First-principles data

crystal	symmetry	system	functional	remark	result
ordered Hf0.5Zr0.5O2	Pc, #7	point defect Cu_Hf, M_tot = 3 μ_B at q = 0, M_tot = 2 μ_B at q = -1	DD-r²SCAN	the same atoms are lower as another defect; the spin is unsure	charge-state transition level (1-/0) referenced to the VBM 1.49 eV; charge-state transition level (1-/0) under the CBM 4.84 eV
non-crystalline In–Ga–Zn oxide with [In]:[Ga]:[Zn] = 1:1:4	-	Zn atom (bonded to 4 O at 1.95 to 1.99 Å) (the higher in coupling of 2 such), quenched structure 1, no defects	r²SCAN with semicore states	such values missed their lab check; a learned potential made the glass	⁶⁷Zn quadrupolar coupling constant C_Q 3.5 MHz
SiH adlayer on the Ir(211) surface	-	1.09 nm² of surface per periodic cell	RPBE//rev-vdW-DF2	-	integral formation energy per adsorbate at 0.9 nm⁻², SiH4(g)/H2(g) references -2.41 eV; integral formation energy per adsorbate at 3.7 nm⁻², SiH4(g)/H2(g) references -2.22 eV; integral formation energy per adsorbate at 5.5 nm⁻², SiH4(g)/H2(g) references -1.97 eV; integral formation energy per adsorbate at 7.3 nm⁻², SiH4(g)/H2(g) references -1.79 eV; integral formation energy per adsorbate at 9.1 nm⁻², SiH4(g)/H2(g) references -1.62 eV; integral formation energy per adsorbate at 11.0 nm⁻², SiH4(g)/H2(g) references -1.44 eV
gas-phase reaction Cu(guan) → Cu + guan	-	guan: N,N'-diisopropyl-2-dimethylamidoguanidinato	a collision-limit estimate on ωB97M(2)//PBE0-D3(BJ)	not checked against measurements	log10 of the upper limit to the high-pressure-limit rate constant (s⁻¹) at 200 °C -13.7; log10 of the upper limit to the high-pressure-limit rate constant (s⁻¹) at 300 °C -8.4; log10 of the upper limit to the high-pressure-limit rate constant (s⁻¹) at 400 °C -4.6